DFT results

- ruthenium at the coincidence-lattice interface of iridium (111) with the nitrogen-terminated (111) face of TiN, one solute atom per 1.02 nm², matched at 16:13 surface cells, rotated by 13.9°, TiN strained by 0.8% and 0.8%: r2SCAN meta-GGA (remark: not checked against measurements; an idealized interface, with no sites tried inside the TiN) free-surface segregation energy from a substitutional site in bulk Ir (negative if bound) (solute on the TiN fracture surface) 1.26 eV